ScIn2AlO6 in R3 was studied in r2SCAN, where its electron effective mass equals 0.33 m_e.

cubic double perovskite Ba2YNbO6 was studied in LDA (remark: doubtful), where its electron effective mass equals 0.64 m_e.

HgZnS2 in P3m1 was studied in r2SCAN, where its electron effective mass equals 0.10 m_e.

SbNb2PO10 in Pm was studied in PBEsol, where its electron effective mass equals 0.75 m_e.

GaScN2 in P3m1 was studied in optB88-vdW, where its electron effective mass equals 0.20 m_e.

Within PBE, AlScO3 in Pm-3m is found to have an electron effective mass of 0.63 m_e.

Within r2SCAN, TiCl4 in P2/c (on the lattice of HfCl4) (remark: doubtful) is found to have an electron effective mass of 5.39 m_e.

TiF2Cl2 in Cmmm (+0.5% biaxial strain in the (010) plane) was studied in r2SCAN (remark: doubtful), where its electron effective mass equals 1.52 m_e.

Within r2SCAN, Sr2Ca2As2O in Cmm2 (+2% biaxial strain in the (100) plane) is found to have an electron effective mass of 0.32 m_e.

Within PBEsol, AlBN2 in R3m (-1% biaxial strain in the (0001) plane) is found to have an electron effective mass of 0.42 m_e.

Within revPBE, AlSc3O6 in R3 is found to have an electron effective mass of 2.45 m_e.

Within r²SCAN+rVV10, Cs2TeCl3Br3 in R3m (remark: doubtful) is found to have an electron effective mass of 0.51 m_e.

AlInO3 in R3c was studied in PBE, where its electron effective mass equals 0.27 m_e.

Within PBE+D3(BJ), W3MoS8 in Imm2 (+0.75% shear strain between [100] and [010]) (remark: doubtful) is found to have an electron effective mass of 0.55 m_e.

Within r²SCAN+rVV10, B-Ta2O5 in C2/c (at 4 GPa) is found to have an electron effective mass of 1.62 m_e.

SnSiO4 in P2_1 was studied in r2SCAN, where its electron effective mass equals 0.59 m_e.